Simulation summary

[HSE06] MgNZr3 (Pmmm, No. 47), neutral Mg antisite on the Zr site (Mg_Zr) (site 2 of 2), 30 atoms per supercell, pure elements as reference (remark: doubtful: it includes the strain energy of another functional's geometry): defect formation enthalpy ΔHf = 1.36 eV
[HISS] AlB2-type MgB2 (P6/mmm): D(E) averaged from about 0.4 eV below to about 0.4 eV above EF = 0.160 states/eV per atom
[MS1] NbPd6Sn (P4/mmm, No. 123), neutral vacant Pd site (Vac_Pd) (next to 2 Nb, 8 Pd and 2 Sn), 32 atoms per supercell, pure elements as reference (remark: doubtful: it includes the strain energy of another functional's geometry): defect formation enthalpy ΔHf = 1.92 eV
[HSE06] F6MgMnRb2 (Fm-3m, No. 225), neutral vacant F site (Vac_F), 40-atom host supercell: calculated widest DOS gap near the Fermi level EF = 3.080 eV, calculated E_gap (HOMO-LUMO) = 1.753 eV, total magnetization of the cell = 19 μB, maximum site-projected spin moment = 4.473 μB
[r2SCAN] HfNbSn (I4/mmm), (100) surface, 8.0 Å film: specific surface energy = 2.05 J/m^2
[WC] InNiY(10-10) surface (P-62m, No. 189), 6.4 Å thick layer (remark: doubtful: it includes the strain energy of another functional's geometry): specific surface energy = 1.67 J/m^2
[HSE03] BaNb2O8Sn(100) surface (C2/m, No. 12), 13.5 Å thick layer: E_vac − E_CBM = 4.14 eV
[r2SCAN] Pd3Pt5 (R-3m, No. 166), Cu replacing Pd (Cu_Pd), sublattice concentration 1/12: D(E) averaged from about 0.4 eV below to about 0.4 eV above EF = 1.470 states/eV per atom
[PET-MAD-S 1.6 (machine-learned potential)] B2Co3Zr (R-3m, No. 166), Nb replacing Zr (Nb_Zr) (site 1 of 2), sublattice concentration 1/6: substitution energy = 0.67 eV
[LAK] ordered Ge0.25Si0.75(110) surface (I-42d, No. 122), slab thickness 7.8 Å, H-passivated: E_vac − E_CBM = 3.10 eV
[PBEsol] CoCu7 (P21/m, No. 11): shortest nearest-neighbor distance = 2.484 Å
[HSE06] ordered ZnS0.25Se0.75 (P-43m, No. 215): a-axis lattice constant = 5.631 Å
[r2SCAN+SOC] ordered Cd0.625Hg0.375S0.5Se0.5 (R3m, No. 160), Cl replacing Se (Cl_Se) (site 2 of 4), sublattice concentration 1/12 (remark: doubtful: it includes the strain energy of another functional's geometry): substitution energy = -0.20 eV
[r2SCAN+D3(BJ)] CuSe2Cl (P21/c): hole effective mass (harmonic mean over directions) = 1.208 mₑ
[r2SCAN] Pd8Pt2Sn(001) surface (C2/m, No. 12), 5.9 Å thick layer: specific surface energy = 2.00 J/m^2
[r2SCAN+D4+SOC] ordered Mg0.5Cd0.5Te(010) surface (C2/m, No. 12), 6.3 Å thick layer: work function Φ = 4.73 eV
[PET-MAD-S 1.6 (machine-learned potential)] Te3TiZr (P21/m, No. 11): B0 = 41 GPa
[r2SCAN] As2In3Sb (P-3m1, No. 164), neutral Sb self-interstitial (Sb_i), 24 atoms per supercell, pure elements as reference (remark: doubtful: it includes the strain energy of another functional's geometry): defect formation enthalpy ΔHf = 2.00 eV
[PBEsol] Ta7Cr6 (R-3m): lowest optical-branch frequency at the BZ center (negative for an imaginary mode) = 68.41 1/cm
[HSE06] AgCu9 (C2/m, No. 12): calculated Eg = 0.00 eV
[r2SCAN+D3(BJ)-ATM+SOC] L11 AgPd, neutral vacant Pd site (Vac_Pd), 32-atom supercell, Pd-rich conditions (remark: doubtful: it includes the strain energy of another functional's geometry): defect formation enthalpy ΔHf = 1.57 eV
[WC] AgCs2F6Lu(110) surface (Fm-3m, No. 225), 6.4 Å thick layer (remark: doubtful: it includes the strain energy of another functional's geometry): specific surface energy = 0.31 J/m^2
[PET-OMAD-S (machine-learned potential)] Al2Cu3Pt2 (R3m, No. 160): B0 = 160 GPa
[HSE06] C3Ge7Sn2 (Cm, No. 8): D(E) averaged from about 0.4 eV below to about 0.4 eV above EF = 0.029 states/eV per atom